Simulation summary

We ran r2SCAN+rVV10 on the point defect P$_\text{i}$ in ZnMgSe$_2$ (space group P-4m2, no. 115) (chemically ordered alloy) (remark: the guest may have taken a host atom's site) and found that its distance from the P atom to its nearest neighbour, Se (charge +3) is 2.29 Å. We ran r2SCAN+rVV10 on the point defect P$_\text{i}$ in orthorhombic Sb$_2$Se$_3$ (space group Pnma, no. 62) (remark: this charge state isn't settled) and found that its distance from the P atom to its nearest neighbour, Se (charge -3) is 2.32 Å.